Computed values

Compound  Space group  Case  Theory  Remark  Energy of adsorption per nitrogen atom from 1/2 N2, negative when bound, neglecting zero-point vibrations [eV]
titanium disilicide  Fddd  free-standing (010) nanofilm (thickness 0.62 nm), 9-atomic-layer slab, a shortest and c longest, Si termination on both sides, each cut 0.72 Å above the next Ti plane, ordered N overlayer adsorbed on the top side at a coverage of 4.9 atoms nm⁻²  r2SCAN  not checked against measurements; partly reconstructed from the ideal cut  -0.52